Computed values

With PBEsol on HSE06 geometries, we obtain for a P–F defect pair (P_{N}–F_{i}) in GaN (charge 0, spin 1/2, about Cs symmetry, nucleus: Ga with 3 N at 1.94 Å and 1 P at 2.25 Å, 2.25 Å from the atom with the most spin, mean of 2 alike) (remark: this charge is never the stable one) a nuclear quadrupole coupling constant (NQCC) of gallium-69 of 8.20 MHz and a Voronoi atomic spin population ρ of 0.007 electrons.

Calculations on F on O's site next to N on O's site in β-Ga2O3 in C2/m (charge +1, spin 1/2, on the O site with 3 Ga at a mean 1.91 Å and the O site with 3 Ga at a mean 1.87 Å, about C1 symmetry, nucleus: Ga with 4 O at 1.83 to 1.89 Å, 3.41 Å from the atom with the most spin) with DD-PBE0 on HSE06 geometries yield a nuclear quadrupole coupling constant (NQCC) of gallium-69 of 19.8 MHz and a Voronoi atomic spin population ρ of -0.001 electrons.